DFT results

Rb3KBrCl3F4 (Amm2) by SevenNet-l3i5 (machine-learned potential) → mean atomic volume 27 A^3/atom